First-principles data

Crystal, Space group, Case, Functional, Remark, 200 K lattice thermal conductivity [W/(m K)], 400 K lattice thermal conductivity [W/(m K)], 600 K lattice thermal conductivity [W/(m K)]
BN, F-43m, "carbon in an interstitial position, charge -1, 1 unpaired electron, no free-carrier scattering, 1e20 defects/cm³", HSE06 (partly with r²SCAN force constants) + T-matrix and Boltzmann transport, "the same calculation in r2SCAN missed its lab check on dopants that give free carriers; the defect's scattering is probably a little low; leaves out scattering by the defect's spin or reorientation; from a small supercell, whose images affect the defect strongly", 771, 341, 279
GaSb, -, "yttrium-on-gallium substitution, neutral, Y relaxed off the site, like an interstitial beside a vacancy, 1e20 defects/cm³", r²SCAN + T-matrix and Boltzmann transport, this method missed its lab check, 14.2, 8.94, 6.70
ZnO, -, "vanadium-on-zinc substitution, charge +1, 2 unpaired electrons, no free-carrier scattering, 1e20 defects/cm³, averaged over directions", r²SCAN + T-matrix and Boltzmann transport, this method missed its lab check on dopants that give free carriers; the defect's scattering is probably a little low; leaves out scattering by the defect's spin or reorientation, 71.6, 30.9, 18.9
alpha-Al2O3, R-3c, "arsenic-on-oxygen substitution, neutral, 1 unpaired electron, 1e20 defects/cm³, averaged over directions", PBEsol (partly with r²SCAN force constants) + T-matrix and Boltzmann transport, the same calculation in r2SCAN missed its lab check; leaves out scattering by the defect's spin or reorientation, 37.3, 18.6, 13.0
zinc-blende AlP, F-43m, "Cr on Al's site, charge +1, 2 unpaired electrons, no free-carrier scattering, 1e20 defects/cm³", PBEsol (partly with r²SCAN force constants) + T-matrix and Boltzmann transport, the same calculation in r2SCAN missed its lab check on dopants that give free carriers; the defect's scattering is probably a little low; leaves out scattering by the defect's spin or reorientation, 86.0, 42.4, 28.2
beta-Si3N4, P63/m, "Rh on Si's site, charge +1, no free-carrier scattering, 1e20 defects/cm³, averaged over directions", HSE06 (partly with r²SCAN force constants) + T-matrix and Boltzmann transport, the same calculation in r2SCAN missed its lab check on dopants that give free carriers; the defect's scattering is probably a little low; may not be converged in the phonon mesh; this method makes the pure crystal's conductivity far too high, 82.0, 51.7, 39.1
beta-Ga2O3, -, "rhodium-on-gallium substitution, octahedral Ga site, neutral, 1e20 defects/cm³, averaged over directions", PBEsol (partly with r²SCAN force constants) + T-matrix and Boltzmann transport, the same calculation in r2SCAN missed its lab check, 26.9, 11.8, 7.69
diamond cubic Si, Fd-3m, "S on Si's site, neutral, 1e20 defects/cm³", PBEsol (partly with r²SCAN force constants) + T-matrix and Boltzmann transport, "the same calculation in r2SCAN missed its lab check; rough, as its electronic state depends on the k-points; the force constants are rough; sensitive to a small gap between the defect's levels", 76.9, 44.2, 31.8
GaAs, -, "tungsten-on-gallium substitution, neutral, 1 unpaired electron, 1e20 defects/cm³", HSE06 (partly with r²SCAN force constants) + T-matrix and Boltzmann transport, "the same calculation in r2SCAN missed its lab check; leaves out scattering by the defect's spin or reorientation; from a small supercell, whose images affect the defect strongly; the force constants are rough", 38.8, 22.2, 15.5
ZnSe, -, "phosphorus-on-zinc substitution, charge +1, no free-carrier scattering, 1e20 defects/cm³", r²SCAN + T-matrix and Boltzmann transport, this method missed its lab check on dopants that give free carriers; the defect's scattering is probably a little low, 10.9, 6.64, 4.70
wurtzite AlN, P63mc, "interstitial Ru, charge +2, no free-carrier scattering, 1e20 defects/cm³, averaged over directions", PBEsol (partly with r²SCAN force constants) + T-matrix and Boltzmann transport, the same calculation in r2SCAN missed its lab check on dopants that give free carriers; the defect's scattering is probably a little low, 142, 87.3, 65.6
zinc-blende InAs, F-43m, "H on As's site, neutral, H relaxed off the site, like an interstitial beside a vacancy, 1e20 defects/cm³", r²SCAN + T-matrix and Boltzmann transport, this method missed its lab check; the host's gap nearly or wholly closes in this functional, 13.1, 7.92, 5.72
4H-SiC, -, "niobium-on-silicon substitution, 4H polytype, quasi-cubic (k) Si site, charge -1, 2 unpaired electrons, no free-carrier scattering, 1e20 defects/cm³, averaged over directions", r²SCAN + T-matrix and Boltzmann transport, "this method missed its lab check on dopants that give free carriers; the defect's scattering is probably a little low; leaves out scattering by the defect's spin or reorientation; rough, as its electronic state depends on the k-points", 253, 123, 85.6